DFT results

Within DFT (PBEsol), α-PbO2-type TiO2 with 1 Zn for Ti and 1 O vacancy in 16 formula units (lowest arrangement found, stress-free) (remark: the same calculation in r2SCAN+rVV10 missed its lab check; these methods wrongly put other TiO2 phases below rutile; the α-PbO2-type cell's phonons weren't tested) is found to have an energy relative to rutile of 13.4 meV per formula unit.
Within DFT (PBEsol), brookite TiO2 with 1 Ba for Ti and 1 O vacancy in 16 formula units (lowest arrangement found, stress-free) (remark: the same calculation in r2SCAN+rVV10 missed its lab check; the rutile cell is partly reconstructed; the rutile cell can't hold a distortion that may lower it; the brookite cell is partly reconstructed; these methods wrongly put other TiO2 phases below rutile; the brookite cell's phonons weren't tested) is found to have an energy relative to rutile of -56.7 meV per formula unit.